Computed values

[r2SCAN ΔSCF on r2SCAN+rVV10 geometries] uncovered (110) face of tungsten, surface W atom (bonded to 10 W, and to C of the adsorbate; level with the adsorbate-free surface's top heavy atom) beside intact adsorbed C2H4, areal coverage of 0.88 per square nanometer (remark: its lab check passed, but had no case like this): W 4f7/2 BE (vs. E_F, one-point calibration to experiment) = 31.28 eV, W 4f7/2 core-level shift with respect to the substrate line = -0.12 eV, W 4f7/2 initial-state shift vs. the substrate line = 0.02 eV, W 4f7/2 core-level shift from the substrate line (final-state part only) = -0.14 eV